With RPBE on r2SCAN+rVV10 geometries, we obtain for single Sn atom on defective monolayer h-BN (divacancy, free-standing) (remark: the same calculation in r2SCAN+rVV10 missed its lab check) a binding energy at the most stable site, relative to the free atom (positive = bound) of 5.96 eV, a transition-state energy for penetration relative to the free atom of -4.35 eV, an energy relative to an adatom on the pristine sheet at its deepest site of -5.91 eV and a relative energy of the pass-through transition state (zero: adatom on pristine sheet) of -4.31 eV.
Calculations on a lone Mo atom on unsupported monolayer 1H-MoS₂ with one S vacancy on the upper face, under 4% in-plane biaxial tension with RPBE on r2SCAN+rVV10 geometries (remark: the same calculation in r2SCAN+rVV10 missed its lab check) yield a binding energy at the most stable site, relative to the free atom (positive = bound) of 3.69 eV and an energy relative to an adatom on the pristine sheet at its deepest site of -2.59 eV.
Calculations on the Ru_Cu-C_i pair in cubic Cu (Fm-3m, no. 225) (108-site supercell, 1.84 Å apart, sharing 4 host neighbours, C beside 5 Cu) with DFT-r2SCAN (remark: not checked against measurements) yield a binding energy (positive for attraction) of 1.031 eV.
With r2SCAN+rVV10, we obtain for Ag adatom on free-standing 1L 1H-MoSe₂ with one top-face Se atom exchanged for O (remark: this method missed its lab check) a binding energy at the most stable site, relative to the free atom (positive = bound) of 0.95 eV, a transition-state energy for penetration relative to the free atom of 2.97 eV, an E_f at the lowest-energy site (μ_Ag = bulk Ag) of 2.21 eV, an energy of the penetration transition state referenced to bulk Ag of 6.14 eV, an energy relative to an adatom on the pristine sheet at its deepest site of -0.11 eV and a relative energy of the pass-through transition state (zero: adatom on pristine sheet) of 3.82 eV.
Calculations on the Al-Al pair (Al on Ru's site) in Ru (P63/mmc) (96-site supercell, 3.77 Å apart, on lattice sites 3.79 Å apart, sharing 4 host neighbours) with PBEsol on rescaled r2SCAN geometries (remark: the same calculation in r2SCAN missed its lab check on indium's pairs in Cu and Ag; the interaction reaches far, so further shells and periodic images may matter) yield a binding energy (positive for attraction) of -0.009 eV.
Calculations on lone scandium adatom on suspended monolayer graphene with a subnanometre pore of one missing C6 ring, its 6 rim atoms replaced by nitrogen with r2SCAN+rVV10 (remark: this method missed its lab check) yield a binding energy at the most stable site, relative to the free atom (positive = bound) of 7.46 eV, an E_f at the lowest-energy site (μ_Sc = bulk Sc) of -3.26 eV and an energy relative to an adatom on the pristine sheet at its deepest site of -5.90 eV.
With HSE06+rVV10 on r2SCAN+rVV10 geometries, we obtain for Bi/InSe monolayer with one upper-face Se monovacancy (one Bi atom, no substrate) (remark: the same calculation in r2SCAN+rVV10 missed its lab check) a binding energy at the most stable site, relative to the free atom (positive = bound) of 2.77 eV and an energy relative to an adatom on the pristine sheet at its deepest site of -2.44 eV.
Calculations on V single atom on pristine 1H-phase TaS₂ monolayer, free-standing with rev-vdW-DF2 (remark: the same calculation in r2SCAN+rVV10 missed its lab check) yield a binding energy at the most stable site, relative to the free atom (positive = bound) of 5.47 eV, a transition-state energy for penetration relative to the free atom of -2.56 eV, an E_f at the lowest-energy site (μ_V = bulk V) of 0.10 eV and an energy of the penetration transition state referenced to bulk V of 3.01 eV.
With RPBE on r2SCAN+rVV10 geometries, we obtain for one Ir atom on free-standing monolayer graphene with a single C vacancy at 2% biaxial stretching (remark: the same calculation in r2SCAN+rVV10 missed its lab check) a binding energy at the most stable site, relative to the free atom (positive = bound) of 8.99 eV and an energy relative to an adatom on the pristine sheet at its deepest site of -8.22 eV.
Calculations on one Pd atom on a free-standing trigonal-prismatic (1H) WSe₂ monolayer lacking one Se atom in the upper face and the Se atom directly beneath it with RPBE on r2SCAN+rVV10 geometries (remark: the same calculation in r2SCAN+rVV10 missed its lab check) yield a binding energy at the most stable site, relative to the free atom (positive = bound) of 3.04 eV, a transition-state energy for penetration relative to the free atom of 0.08 eV, an energy relative to an adatom on the pristine sheet at its deepest site of -1.88 eV and a relative energy of the pass-through transition state (zero: adatom on pristine sheet) of 1.24 eV.
With r2SCAN+rVV10, we obtain for one Al atom on suspended single-layer 1H-WS₂ containing one W vacancy (remark: this method missed its lab check) a binding energy at the most stable site, relative to the free atom (positive = bound) of 7.55 eV, an E_f at the lowest-energy site (μ_Al = bulk Al) of -3.82 eV and an energy relative to an adatom on the pristine sheet at its deepest site of -6.47 eV.
With r2SCAN+rVV10, we obtain for an isolated Ni atom on unsupported graphene with a divacancy whose rim has 4 C sites occupied by O (remark: this method missed its lab check) a binding energy at the most stable site, relative to the free atom (positive = bound) of 1.95 eV, an E_f at the lowest-energy site (μ_Ni = bulk Ni) of 2.90 eV and an energy relative to an adatom on the pristine sheet at its deepest site of -0.76 eV.